DFT results

r²SCAN ΔSCF on r²SCAN+rVV10 geometries run on hydroxylated hexagonal La2O3(0001), with 10.0 OH per nm², C atom (in C6H17HfN2O; bonded to 3 H and C; one of 2 alike) of the adsorbed product of the step O-Hf(NEtMe)3* + H2O → O-Hf(NEtMe)2(OH)* + HNEtMe (earlier: Hf(NEtMe)4 binds at O-H and loses NEtMe as HNEtMe), coverage 0.83 per nm² (remark: not checked against measurements; one of several forms of this termination; the surface is metastable, as it has a lower form; the product may have lower forms; a little less sure, as it converged slowly) finished: C 1s core-level shift (CLS) relative to the C atom with 3 H and one C as nearest neighbors in the free Hf(NEtMe)4 molecule = -1.42 eV, ΔBE_final(C 1s) vs. gas-phase TEMAHf, C with 3 H and C neighbours = -0.68 eV
RPBE ΔSCF on r²SCAN+rVV10 geometries run on bare C54-TiSi2(001), C atom (in C2H6Al; bonded to 3 H and Al, and to Ti of the surface) of reacted AlHMe2 (split into C2H6Al (on Si and Ti) and H (on Si and Ti)), coverage 0.64 per nm² (remark: not checked against measurements; the thin slab distorts; the surface is metastable, as it has a lower form; other products may be lower) finished: core-level C 1s binding-energy shift (relative to C bonded to 3 H and Al in gaseous AlHMe2, after adding the adsorbate-free surface's work function) = -1.70 eV
r²SCAN ΔSCF on r²SCAN+rVV10 geometries run on a-InGaZnO4 with OH coverage of 6.9 nm⁻², C atom (in C8H23N2Si; bonded to 3 H and C; one of 4 alike) of reacted SiH2(NEt2)2 (turned into C8H23N2Si (with H from the slab, on Ga and O)), coverage 0.43 per nm² (remark: not checked against measurements; one small patch, and a learned potential made the glass; the surface is metastable, as it has a lower form; other products may be lower) finished: shift in C 1s core-electron binding energy from that of C bonded to 3 H and C in gas-phase SiH2(NEt2)2 = -0.35 eV, initial-state part of the C 1s shift (relative to C bonded to 3 H and C in gaseous SiH2(NEt2)2) = 0.49 eV, final-state (screening) part of the C 1s shift (relative to C bonded to 3 H and C in gaseous SiH2(NEt2)2) = -0.84 eV
PBEsol ΔSCF on r²SCAN+rVV10 geometries run on clean, dimerized Si0.5Ge0.5(100) with p(2x2) dimer buckling, C atom (bonded to H, 2 C and Hf; one of 5 alike) of intact adsorbed HfCp(NMe2)3, coverage 0.82 per nm² (remark: not checked against measurements; one random arrangement of the alloy; partly dissociated, with a bond stretched by over 18%; at best metastable, as a reacted form is lower) finished: C 1s binding energy shift relative to C bonded to H, 2 C and Hf in gas-phase HfCp(NMe2)3 = -0.17 eV
HSE06 ΔSCF on r²SCAN+rVV10 geometries run on HfO2(001) (monoclinic, clean surface), C atom (bonded to 2 H and C, and to Hf of the surface) of intact adsorbed C2H4, coverage 0.95 per nm² (remark: not checked against measurements; the surface is metastable, as it has a lower form; a bond of the surface opens) finished: chemical shift ΔEb of the carbon 1s binding energy relative to carbon bonded to 2 hydrogen atoms and to carbon in C2H4 vapour = -2.07 eV
HSE06 ΔSCF on r²SCAN+rVV10 geometries run on (101)-oriented α-cristobalite SiO2 with a single-silanol surface concentration of 4.9 × 10¹⁴ cm⁻², C atom (in CH3Cl3W; bonded to 3 H and W) of the adsorbed product of the step O-WCl4* + AlMe3 → O-WMeCl3* + AlMe2Cl (earlier: WCl5 binds at O-H and loses Cl as HCl), coverage 0.61 per nm² (remark: not checked against measurements; the product may have lower forms) finished: ΔEB(C 1s) relative to gaseous Me3Al (reference C bound to 3 H and Al) = 0.14 eV
PBEsol ΔSCF on r²SCAN+rVV10 geometries run on CoSi2(111) without adsorbates, its outer trilayer consisting of one Co plane between two Si planes, C atom (bonded to H, 2 C and Ni; one of 6 alike) of intact adsorbed NiCp2, coverage 0.91 per nm² (remark: not checked against measurements; partly dissociated, with a bond stretched by over 18%) finished: C 1s BE shift from C with 4 bonded H neighbors in CH4 vapor (WF of the adsorbate-free surface added) = -1.27 eV
r²SCAN ΔSCF on r²SCAN+rVV10 geometries run on AlN(10-10), with one NH2 on each top Al and one H on each top N, C atom (in C2H5Zn; bonded to 2 H, C and Zn) of the adsorbed product of the step N-H* + ZnEt2 → N-ZnEt* + C2H6, coverage 1.08 per nm² (remark: not checked against measurements; the product may have lower forms) finished: core-level C 1s binding-energy shift relative to C bonded to 2 H, C and Zn in gaseous ZnEt2 = -1.43 eV, ΔBE_initial(C 1s) vs C bonded to 2 H, C and Zn in gas-phase ZnEt2 = -0.26 eV, final-state (screening) part of the C 1s shift (relative to C bonded to 2 H, C and Zn in gaseous ZnEt2) = -1.17 eV
HSE06 ΔSCF on r²SCAN+rVV10 geometries run on clean MgO(100), C atom (in C5HF6O2; bonded to 3 F and C; one of 2 alike) of reacted hexafluoroacetylacetone (enol) (split into C5HF6O2 (on Mg) and H (on O)), coverage 0.71 per nm² (remark: not checked against measurements; other products may be lower; less sure, as electrons probably drifted into a level that the hole pulls down) finished: core-level shift of C 1s with respect to the C bonded to 3 F and C in gaseous hexafluoroacetylacetone, averaged over 2 such atoms = -1.75 eV
r²SCAN ΔSCF on r²SCAN+rVV10 geometries run on Si(100)-p(2×2) (clean, buckled dimers), C atom (bonded to 2 C and O) of intact adsorbed phenol, coverage 0.85 per nm² (remark: not checked against measurements; less sure, as electrons probably drifted into a level that the hole pulls down) finished: core-level C 1s binding-energy shift (relative to C bonded to O and 2 C in gaseous phenol) = -1.27 eV, final-state (screening) part of the C 1s shift (relative to C bonded to O and 2 C in gaseous phenol) = -2.06 eV
PBEsol ΔSCF on r²SCAN+rVV10 geometries run on Ir(111) with one fcc-bound O atom per four top-layer Ir atoms (2×2 periodicity), C atom (bonded to H, 2 C and Ir, and to Ir of the surface) of intact adsorbed (1,5-cyclooctadiene)(ethylcyclopentadienyl)iridium, coverage 0.98 per nm² (remark: not checked against measurements) finished: core-level C 1s binding-energy shift (relative to C bonded to H, 2 C and Ir in gaseous Ir(EtCp)(cod), 1.43, 1.43 and 2.24 Å from its heavy neighbours, after adding the adsorbate-free surface's work function) = 0.65 eV
HSE06 ΔSCF on r²SCAN+rVV10 geometries run on clean (0001) surface of β-Si3N4, C atom (bonded to 3 H and C; 3.5 Å above the adsorbate-free surface's top heavy atom; one of 3 alike) of intact adsorbed SiH2(NEt2)2, coverage 0.67 per nm² (remark: not checked against measurements; the surface is metastable, as it has a lower form; partly dissociated, with a bond stretched by over 18%; at best metastable, as a reacted form is lower) finished: shift in C 1s core-electron binding energy from that of C bonded to 3 H and C in gas-phase SiH2(NEt2)2 = 0.60 eV
r²SCAN ΔSCF on HSE06 geometries run on SiO2 on 4H-SiC(1-100), C atom (bonded to 1 H at 1.10 Å and 3 Si at 1.89 Å; bonded to the added H; 3.0 Å into the 4H-SiC from the interface) at interstitial H (charge +1; 2.1 Å into the 4H-SiC from the interface) in a stack (remark: atoms' shifts narrowly missed their lab check; one small model of the interface) finished: C 1s binding energy minus its average over interior sites of the 4H-SiC without the defect = 1.29 eV
r²SCAN ΔSCF on r²SCAN+rVV10 geometries run on bare Ru(0001), C atom (bonded to H and 2 C; one of 2 alike) of intact adsorbed aniline, coverage 0.99 per nm² (remark: not checked against measurements) finished: core-level C 1s binding-energy shift (relative to C bonded to H and 2 C in gaseous aniline, C-C 1.39 Å, the higher in binding energy of 2 such, after adding the adsorbate-free surface's work function) = -0.37 eV, initial-state part of the C 1s shift (relative to C bonded to H and 2 C in gaseous aniline, C-C 1.39 Å, the higher in binding energy of 2 such, after adding the adsorbate-free surface's work function) = 2.72 eV, final-state (screening) part of the C 1s shift (relative to C bonded to H and 2 C in gaseous aniline, C-C 1.39 Å, the higher in binding energy of 2 such, after adding the adsorbate-free surface's work function) = -3.09 eV
HSE06 ΔSCF on r²SCAN+rVV10 geometries run on hydroxyl-covered monoclinic ZrO2(-111) with a bridging OH density of 4.5 × 10¹⁴ cm⁻², C atom (bonded to 2 H, O and C; one of 4 alike) of intact adsorbed Si(OEt)4, coverage 0.75 per nm² (remark: not checked against measurements; a bond of the surface opens) finished: core-level C 1s binding-energy shift relative to C bonded to 2 H, O and C in gaseous Si(OEt)4 = -0.56 eV
HSE06 ΔSCF on r²SCAN geometries run on 4H-silicon carbide, nearest-neighbor Be_Si–Ti_Si pair, 4H polytype, charge -2, on the Si site with 4 C at 1.89 to 1.90 Å and the Si site with 4 C at 1.88 to 1.89 Å, atom: C with 2 Si at 1.81 Å, 1 Be at 1.91 Å and 1 Ti at 1.93 Å, 1.9 Å from the defect (remark: such values missed their lab check) finished: C 1s XPS chemical shift vs. the equivalent site in the defect-free crystal = -2.11 eV, C 1s core-level shift with respect to the site-averaged pristine bulk value = -2.13 eV
HSE06 ΔSCF on r²SCAN+rVV10 geometries run on (111) facet of Y2O3 in the bixbyite structure, hydroxylated to 3.1 bridging OH per nm², C atom (in C5HF6O2; bonded to 3 F and C; one of 2 alike) of reacted hexafluoroacetylacetone (enol) (split into C5HF6O2 (on Y) and H (on O)), coverage 0.52 per nm² (remark: not checked against measurements; other products may be lower; less sure, as electrons probably drifted into a level that the hole pulls down) finished: core-level shift of C 1s with respect to the C bonded to 3 F and C in gaseous hexafluoroacetylacetone, averaged over 2 such atoms = -2.00 eV
r²SCAN ΔSCF on r²SCAN+rVV10 geometries run on bare Rh(111) surface, C atom (in CO; bonded to O, and to 3 Rh of the surface; one of 2 alike) of reacted dicobalt hexacarbonyl tert-butylacetylene (split into C10H10Co2O4 (on Rh) and 2 × CO (on Rh)), coverage 1.01 per nm² (remark: not checked against measurements; other products may be lower) finished: core-level C 1s binding-energy shift (relative to C bonded to O and Co in gaseous CCTBA, a mean over 6 such atoms, after adding the adsorbate-free surface's work function) = -2.86 eV, initial-state part of the C 1s shift (relative to C bonded to O and Co in gaseous CCTBA, a mean over 6 such atoms, after adding the adsorbate-free surface's work function) = -0.10 eV, final-state (screening) part of the C 1s shift (relative to C bonded to O and Co in gaseous CCTBA, a mean over 6 such atoms, after adding the adsorbate-free surface's work function) = -2.76 eV
RPBE ΔSCF on r²SCAN+rVV10 geometries run on bare Pt(111) surface, C atom (in C2H5Al; bonded to 3 H and C) of reacted AlEt3 (split into C2H5Al (on Pt) and 2 × C2H5 (on Pt)), coverage 0.94 per nm² (remark: not checked against measurements; other products may be lower; a charge-transfer final state, so the main line may lie higher) finished: core-level C 1s binding-energy shift (relative to C bonded to 3 H and C in gaseous AlEt3, after adding the adsorbate-free surface's work function) = -0.34 eV
r²SCAN ΔSCF on r²SCAN+rVV10 geometries run on (0001) face of alpha-phase Al2O3, hydroxylated to 5.1 terminally bound and 5.1 bridge-bonded OH per nm², C atom (in C4H13N2Si; bonded to 3 H and N; one of 4 alike) of the adsorbed product of the step O-H* + SiH(NMe2)3 → O-SiH(NMe2)2* + HNMe2, coverage 0.73 per nm² (remark: not checked against measurements; the product may have lower forms) finished: chemical shift ΔEb of the C 1s core level relative to C with 3 H and one N as bonded neighbours in an isolated HSi(NMe2)3 molecule = -0.43 eV, initial-state contribution to the C 1s core-level shift relative to C bonded to 3 H and N in gas-phase SiH(NMe2)3 = 0.51 eV, relaxation contribution to the C 1s BE shift relative to C bonded to 3 H and N in the free SiH(NMe2)3 molecule = -0.94 eV
RPBE ΔSCF on r²SCAN+rVV10 geometries run on 0.5 ML O(3-fold hollow)/Mo(110)-(2×1), C atom (in C13H17HfO; bonded to 3 H and C; 4.8 Å above the adsorbate-free surface's top heavy atom) of reacted Hf(MeCp)2Me(OMe) (split into C13H17HfO (on Mo and O) and CH3 (on Mo)), coverage 0.55 per nm² (remark: not checked against measurements; other products may be lower; the hole is probably overscreened in this small cell; a charge-transfer final state, so the main line may lie higher) finished: core-level C 1s binding-energy shift (relative to C bonded to 3 H and C in gaseous Hf(MeCp)2Me(OMe), after adding the adsorbate-free surface's work function) = 0.46 eV
PBEsol ΔSCF on r²SCAN+rVV10 geometries run on (111) facet of In2O3 in the bixbyite structure, hydroxylated to 3.4 bridging OH per nm², C atom (in CHO2; bonded to H and 2 O) of the adsorbed product of the step OH* + HCOOH → O2CH* + H2O, coverage 0.56 per nm² (remark: not checked against measurements; the product may have lower forms; less sure, as electrons probably drifted into a level that the hole pulls down) finished: ΔBE(C 1s) vs. C bonded to H and 2 O in HCOOH(g) = -2.81 eV
HSE06 ΔSCF on r²SCAN+rVV10 geometries run on germanium (100) surface (2×1) whose dimers each carry one hydrogen atom and one OH group, with all the groups on the same side of the row, C atom (in C2H5Zn; bonded to 2 H, C and Zn) of the adsorbed product of the step O-H* + ZnEt2 → O-ZnEt* + C2H6, coverage 0.78 per nm² (remark: not checked against measurements; the product may have lower forms) finished: core-level C 1s binding-energy shift relative to C bonded to 2 H, C and Zn in gaseous ZnEt2 = -1.05 eV
r²SCAN ΔSCF on r²SCAN+rVV10 geometries run on surface-hydroxylated anatase TiO2(001) (4.7 OH_t/nm²), C atom (in C9H21O3Ti; bonded to 3 H and C; one of 6 alike) of the adsorbed product of the step O-H* + Ti(OiPr)4 → O-Ti(OiPr)3* + iPrOH, coverage 0.78 per nm² (remark: not checked against measurements; the real surface's full reconstruction is left out; the product may have lower forms) finished: core-level C 1s binding-energy shift (relative to C bonded to 3 H and C in gaseous Ti(OiPr)4) = -0.39 eV, initial-state part of the C 1s shift (relative to C bonded to 3 H and C in gaseous Ti(OiPr)4) = 0.49 eV
RPBE ΔSCF on r²SCAN+rVV10 geometries run on bare W(110) surface, C atom (in C2H5; bonded to 3 H and C, and to W of the surface; one of 2 alike) of the adsorbed product of the step ZnEt* → Zn* + Et* (earlier: ZnEt2 dissociates at its bond to Et), coverage 0.88 per nm² (remark: not checked against measurements; the product may have lower forms) finished: ΔBE (C 1s, adsorbate-free surface WF added) vs. C bonded to 3 H and C in DEZn gas = -0.53 eV
PBEsol ΔSCF on r²SCAN geometries run on carbon [Fd-3m], nearest-neighbor As_C–Mg_C pair, charge +1, atom: C with 3 C at 1.48 to 1.65 Å, 1 Mg at 1.84 Å and 1 As at 2.32 Å, 1.8 Å from the defect (remark: such values missed their lab check; one k-point can split like atoms by about 0.3 eV) finished: ΔBE(C 1s) vs. defect-free bulk = -0.78 eV
RPBE ΔSCF on r²SCAN+rVV10 geometries run on bare Ti(0001) surface, C atom (in C3H7Si; bonded to 3 H and Si) of reacted SiMe3Cl (split into C3H7Si (on Ti), 2 × H (on Ti) and Cl (on Ti)), coverage 0.84 per nm² (remark: not checked against measurements; other products may be lower) finished: BE(C 1s) + Φ(adsorbate-free surface) − BE(C 1s, C bonded to 3 H and Si in SiMe3Cl gas) = -1.35 eV
r²SCAN ΔSCF on r²SCAN+rVV10 geometries run on bare NiSi(010), in the setting Pnma, whose b is the shortest axis, C atom (bonded to 3 H and C; one of 2 alike) of intact adsorbed AlMe2(OiPr), coverage 0.44 per nm² (remark: not checked against measurements; the thin slab distorts; the surface is metastable, as it has a lower form; at best metastable, as a reacted form is lower) finished: core-level C 1s binding-energy shift (relative to C bonded to 3 H and C in gaseous AlMe2(OiPr), after adding the adsorbate-free surface's work function) = -0.52 eV, initial-state part of the C 1s shift (relative to C bonded to 3 H and C in gaseous AlMe2(OiPr), after adding the adsorbate-free surface's work function) = 1.24 eV, final-state (screening) part of the C 1s shift (relative to C bonded to 3 H and C in gaseous AlMe2(OiPr), after adding the adsorbate-free surface's work function) = -1.76 eV
RPBE ΔSCF on r²SCAN+rVV10 geometries run on bare Al(111) surface, C atom (in C12H10Co2O6; bonded to C, O and Co, and to Al of the surface; one of 2 alike) of reacted dicobalt hexacarbonyl tert-butylacetylene (rearranged), coverage 0.91 per nm² (remark: not checked against measurements; other products may be lower) finished: core-level C 1s binding-energy shift (relative to C bonded to O and Co in gaseous CCTBA, a mean over 6 such atoms, after adding the adsorbate-free surface's work function) = -4.00 eV
PBEsol ΔSCF on r²SCAN+rVV10 geometries run on clean GaAs(110), C atom (bonded to 2 H, C and Ga; C-C 1.53 Å, C-Ga 1.99 Å; one of 2 alike) of intact adsorbed GaEt3, coverage 0.74 per nm² (remark: not checked against measurements; at best metastable, as a reacted form is lower) finished: C 1s binding energy shift referenced to C bonded to 2 H, C and Ga in gaseous triethylgallium = -1.26 eV
r²SCAN ΔSCF on r²SCAN+rVV10 geometries run on bare cubic TaN(100), distorted, C atom (bonded to 3 H and N; one of 6 alike) of intact adsorbed ZrCp(NMe2)3, coverage 0.65 per nm² (remark: not checked against measurements; the thin slab distorts; the surface is metastable, as it has a lower form; the slab is probably too thin, so it may be 0.4 eV off) finished: C 1s binding energy plus the adsorbate-free surface's work function, minus the 1s binding energy of C bonded to 3 H and N in gas-phase ZrCp(NMe2)3 = -1.39 eV, initial-state part of the C 1s shift (relative to C bonded to 3 H and N in gaseous ZrCp(NMe2)3, after adding the adsorbate-free surface's work function) = 0.95 eV, final-state (screening) part of the C 1s shift (relative to C bonded to 3 H and N in gaseous ZrCp(NMe2)3, after adding the adsorbate-free surface's work function) = -2.34 eV
r²SCAN ΔSCF on r²SCAN+rVV10 geometries run on bare Cu(111) surface, C atom (in C6H14N; bonded to 3 H and C; one of 4 alike) of the adsorbed product of the step SiH3(NiPr2) → SiH3* + NiPr2*, coverage 1.14 per nm² (remark: not checked against measurements; the product may have lower forms) finished: C 1s binding energy shift with respect to C bound to 3 H and another C in gaseous SiH3(NiPr2) (adsorbate-free surface's work function added) = -1.18 eV, C 1s core-level shift in the initial-state approximation (referenced to C bonded to 3 H and C in gas-phase SiH3(NiPr2), with the pre-adsorption work function added) = 0.85 eV, screening contribution to the C 1s binding energy shift with respect to C bound to 3 H and C in gaseous SiH3(NiPr2) (adsorbate-free surface work function added) = -2.03 eV